First-principles data

PBE gives Pb2TiSnO6 (space group Pmm2) (+0.75% biaxial strain in the (001) plane) a calculated direct gap E_g,dir of 2.175 eV.

PBEsol predicts that Ta3NbO10 (space group #25) (+2% (100) biaxial strain) has an electron effective mass of 0.55 mₑ.

PET-OMat-S (machine-learned potential) gives defect chalcopyrite mercury selenogallate a lowest zone-center optical phonon frequency (negative if imaginary) of 47.63 cm⁻¹.

HSE06@PBE gives MgHF (space group #216) a calculated direct gap E_g,dir of 5.739 eV.